Computed values

- CdSn₂ZnO₄ (space group P4mm), constrained to the CuSn₂ZnO₄ lattice: PBE+D3(BJ) mean nearest-neighbor separation 2.131 angstrom, average distance from the Cd site to its 4 nearest neighbors 2.224 angstrom
- In₃AlAs₂Bi₂ (space group Cm), constrained to the Ga₃AlAs₂Bi₂ lattice: GGA-PBE mean nearest-neighbor separation 2.543 angstrom, average distance from the In site to its 4 nearest neighbors 2.686 angstrom
- TiMoS₄ (space group P6̄m2), (0001) in-plane biaxial strain of +3%, no out-of-plane cell relaxation: r2SCAN+D3(BJ) mean nearest-neighbor separation 2.442 angstrom, minimum first-shell coordination distance d_min of Ti 2.439 angstrom, longest Ti–X distance (X = first-shell neighbor) 2.439 angstrom
- Fe₃RhN (space group Pm3̄m), (111) in-plane biaxial strain of +1.6%, no out-of-plane cell relaxation: LDA mean nearest-neighbor separation 2.029 angstrom, minimum first-shell coordination distance d_min of Rh 2.640 angstrom, longest Rh–X distance (X = first-shell neighbor) 2.667 angstrom
- Hf3TiO8 (space group I-42m), +2.4% uniaxial strain along [110], other dimensions held: r²SCAN mean nearest-neighbor separation 1.980 angstrom, minimum first-shell coordination distance d_min of O 1.852 angstrom, longest O–X distance (X = first-shell neighbor) 2.231 angstrom
- SrTiO₃ (space group P6₃/mmc), (0001) in-plane biaxial strain of +3.6%, no out-of-plane cell relaxation: GGA-PBEsol mean nearest-neighbor separation 2.111 angstrom, minimum first-shell coordination distance d_min of Ti 1.934 angstrom, longest Ti–X distance (X = first-shell neighbor) 2.027 angstrom
- CoPt₂Si₆ (space group I4/mmm), constrained to the CoNi₂Si₆ lattice: GGA-PBE mean nearest-neighbor separation 2.309 angstrom, average distance from the Pt site to its 8 nearest neighbors 2.380 angstrom
- BaPdF₄ (space group I4/mcm), (110) in-plane biaxial strain of -2.25%, no out-of-plane cell relaxation: GGA-PBE mean nearest-neighbor separation 2.099 angstrom, minimum first-shell coordination distance d_min of Pd 1.987 angstrom, longest Pd–X distance (X = first-shell neighbor) 1.989 angstrom
- Ti₈BiO₇ (space group Cmmm), (001) in-plane biaxial strain of +2.4%, no out-of-plane cell relaxation: GGA-PBE mean nearest-neighbor separation 2.098 angstrom, minimum first-shell coordination distance d_min of Ti 2.012 angstrom, longest Ti–X distance (X = first-shell neighbor) 2.115 angstrom
- ordered Hg₀.₅Zn₀.₅S (space group Cm), (001) in-plane biaxial strain of +1.6%, no out-of-plane cell relaxation: r²SCAN mean nearest-neighbor separation 2.413 angstrom, minimum first-shell coordination distance d_min of Hg 2.565 angstrom, longest Hg–X distance (X = first-shell neighbor) 2.606 angstrom
- β-FeP4 (space group C2/c), -4.5% biaxial strain in the (001) plane, other dimensions held: GGA-PBEsol mean nearest-neighbor separation 2.099 angstrom, minimum first-shell coordination distance d_min of Fe 2.075 angstrom, longest Fe–X distance (X = first-shell neighbor) 2.262 angstrom
- NbMoGa₁₀ (space group R3̄), constrained to the NbMoAl₁₀ lattice: GGA-PBEsol mean nearest-neighbor separation 2.694 angstrom, average distance from the Ga site to its 12 nearest neighbors 2.811 angstrom
- Cr3O (space group P-31c), +2.4% uniaxial strain along [0001], other dimensions held: GGA-PBEsol mean nearest-neighbor separation 2.000 angstrom, minimum first-shell coordination distance d_min of O 1.997 angstrom, longest O–X distance (X = first-shell neighbor) 2.018 angstrom
- WMoS4 (space group R3m), +1.5% uniaxial strain along [1-100], other dimensions held: PBE+D3(BJ) mean nearest-neighbor separation 2.405 angstrom, minimum first-shell coordination distance d_min of W 2.408 angstrom, longest W–X distance (X = first-shell neighbor) 2.419 angstrom
- NbWS₂Se₂, 2D slab, under an in-plane biaxial strain of +3%: GGA-PBEsol mean nearest-neighbor separation 2.469 angstrom, vertical distance between the top and bottom atoms 3.167 angstrom, minimum first-shell coordination distance d_min of S 2.412 angstrom, longest S–X distance (X = first-shell neighbor) 2.489 angstrom
- MnFe₅Co (space group Cm), (100) in-plane biaxial strain of +1.5%, no out-of-plane cell relaxation: GGA-PBE mean nearest-neighbor separation 2.451 angstrom, minimum first-shell coordination distance d_min of Co 2.441 angstrom, longest Co–X distance (X = first-shell neighbor) 2.492 angstrom
- VSe₂, 2D slab, uniaxially strained by -1% along a shortest lattice vector: GGA-PBEsol (remark: not the ground state) mean nearest-neighbor separation 2.458 angstrom, vertical distance between the top and bottom atoms 3.179 angstrom, minimum first-shell coordination distance d_min of V 2.458 angstrom, longest V–X distance (X = first-shell neighbor) 2.464 angstrom, in-plane lateral strain 0.158 %
- TiSnSe4, sheet, on the lattice of HfSnSe4: GGA-PBEsol mean nearest-neighbor separation 2.601 angstrom, vertical distance between the top and bottom atoms 3.061 angstrom, average distance from the Ti site to its 6 nearest neighbors 2.583 angstrom
- Zr₃MoN₄ (space group Cmmm), constrained to the Ti₃MoN₄ lattice: GGA-PBEsol mean nearest-neighbor separation 2.106 angstrom, average distance from the Zr site to its 6 nearest neighbors 2.115 angstrom
- AlGa₂As₃ (space group I4̄m2), constrained to the AlGa₂P₃ lattice: GGA-PBEsol mean nearest-neighbor separation 2.359 angstrom, average distance from the As site to its 4 nearest neighbors 2.360 angstrom
- HfTiOs2As2 (space group Amm2), +1% biaxial strain in the (100) plane, other dimensions held: LDA mean nearest-neighbor separation 2.553 angstrom, minimum first-shell coordination distance d_min of As 2.469 angstrom, longest As–X distance (X = first-shell neighbor) 2.850 angstrom
- BiSbSe₃ (space group Pnma), uniaxial [010] strain of -3%, laterally clamped: PBE+D3(BJ) mean nearest-neighbor separation 2.737 angstrom, minimum first-shell coordination distance d_min of Sb 2.654 angstrom, longest Sb–X distance (X = first-shell neighbor) 3.029 angstrom
- Fe₄CoNi (space group Amm2), under +2.25% shear between [010] and [100]: GGA-PBE mean nearest-neighbor separation 2.448 angstrom, minimum first-shell coordination distance d_min of Co 2.448 angstrom, longest Co–X distance (X = first-shell neighbor) 2.901 angstrom
- CuSO₃ (space group P2₁/m), constrained to the AgSO₃ lattice: PBE+D3(BJ) mean nearest-neighbor separation 1.635 angstrom, mean radius of the first coordination shell around the copper site 1.937 angstrom